| crystal | symmetry | case | method | lowest optical phonon at the zone centre (negative if imaginary) [cm⁻¹] |
|---|---|---|---|---|
| AgLiCl2 | #166 | -1% uniaxial strain along [0001] | PBE+D3 | 77.62 |